Calculated properties

DFT-r2SCAN gives Sc2TaC2 (C2/c) a second-order elastic constant C46 of 2.1 GPa.